Computed values

formula & space group & method & result \\
\hline
Ga2AgBa3 & #65 & r²SCAN & electrons per atom (filled shells, Ba 5p) 6.0; band centre from the Fermi level (filled shells, Ba 5p) -14.04 eV; electrons per atom (filled shells, Ag 4d) 9.9; band centre from the Fermi level (filled shells, Ag 4d) -4.85 eV; electrons per atom (filled shells, Ga 4s) 1.7; band centre from the Fermi level (filled shells, Ga 4s) -5.55 eV \\
Ni4Co15V & #123 & r²SCAN & electrons per atom (filled shells, V 3d) 3.9; band centre from the Fermi level (filled shells, V 3d) -2.73 eV; electrons per atom (filled shells, Co 3d) 7.7; band centre from the Fermi level (filled shells, Co 3d) -2.94 eV; electrons per atom (filled shells, Ni 3d) 8.8; band centre from the Fermi level (filled shells, Ni 3d) -2.36 eV \\
PaTl2Br6 & #14 & r2SCAN+rVV10 & electrons per atom (filled shells, Tl 6s) 2.0; band centre from the valence band top (filled shells, Tl 6s) -5.10 eV; electrons per atom (filled shells, Tl 6p) 0.7; electrons per atom (filled shells, Pa 6d) 2.3; electrons per atom (filled shells, Pa 5f) 1.8; band centre from the valence band top (filled shells, Pa 5f) -1.33 eV \\
MgLa3N & #221 & r2SCAN+rVV10 & electrons per atom (filled shells, La 5d) 2.1; band centre from the Fermi level (filled shells, La 5d) -1.23 eV; electrons per atom (filled shells, La 4f) 0.1; band centre from the Fermi level (filled shells, La 4f) -1.67 eV; electrons per atom (filled shells, N 2p) 3.9; band centre from the Fermi level (filled shells, N 2p) -2.80 eV \\
Al8Pt2Mn & #71 & r²SCAN & electrons per atom (filled shells, Mn 3d) 5.9; band centre from the Fermi level (filled shells, Mn 3d) -2.71 eV; electrons per atom (filled shells, Pt 5d) 9.0; band centre from the Fermi level (filled shells, Pt 5d) -5.17 eV; electrons per atom (filled shells, Al 3p) 2.2; band centre from the Fermi level (filled shells, Al 3p) -4.83 eV \\
Au2PtSc3 & #123 & r²SCAN & electrons per atom (filled shells, Sc 3d) 1.8; band centre from the Fermi level (filled shells, Sc 3d) -2.67 eV; electrons per atom (filled shells, Pt 5d) 9.0; band centre from the Fermi level (filled shells, Pt 5d) -3.81 eV; electrons per atom (filled shells, Au 5d) 9.6; band centre from the Fermi level (filled shells, Au 5d) -5.22 eV \\
ZrPdGa2 & Pnma & r²SCAN & electrons per atom (filled shells, Ga 4p) 2.3; band centre from the Fermi level (filled shells, Ga 4p) -3.63 eV \\
K2Co2PdO6 & C2/m & r2SCAN+U & electrons per atom (filled shells, K 3p) 5.9; band centre from the valence band top (filled shells, K 3p) -12.87 eV; electrons per atom (filled shells, Co 3d) 7.2; band centre from the valence band top (filled shells, Co 3d) -1.91 eV; electrons per atom (filled shells, Pd 4d) 7.9; band centre from the valence band top (filled shells, Pd 4d) -3.62 eV \\
Cu3Ti4Zr2N3 & #15 & r²SCAN & electrons per atom (filled shells, Zr 4d) 2.9; band centre from the Fermi level (filled shells, Zr 4d) -2.46 eV; electrons per atom (filled shells, Ti 3d) 2.7; band centre from the Fermi level (filled shells, Ti 3d) -2.55 eV; electrons per atom (filled shells, Cu 3d) 9.6; band centre from the Fermi level (filled shells, Cu 3d) -3.20 eV \\
PtScTaO6 & P42nm & r²SCAN & electrons per atom (filled shells, Pt 5d) 7.6; band centre from the valence band top (filled shells, Pt 5d) -3.69 eV; electrons per atom (filled shells, Sc 3d) 1.1; band centre from the valence band top (filled shells, Sc 3d) -3.70 eV; electrons per atom (filled shells, Ta 5d) 2.3; band centre from the valence band top (filled shells, Ta 5d) -4.57 eV \\
Ir4NbLa2Si3 & #115 & r²SCAN & electrons per atom (filled shells, La 5d) 2.2; band centre from the Fermi level (filled shells, La 5d) -2.79 eV; electrons per atom (filled shells, La 4f) 0.2; band centre from the Fermi level (filled shells, La 4f) -2.17 eV; electrons per atom (filled shells, Nb 4d) 4.2; band centre from the Fermi level (filled shells, Nb 4d) -2.87 eV \\
WFe4Ge & Imma & r²SCAN & electrons per atom (filled shells, W 5d) 5.2; band centre from the Fermi level (filled shells, W 5d) -3.11 eV; electrons per atom (filled shells, Fe 3d) 6.8; band centre from the Fermi level (filled shells, Fe 3d) -2.78 eV; electrons per atom (filled shells, Ge 4s) 1.4; band centre from the Fermi level (filled shells, Ge 4s) -9.95 eV \\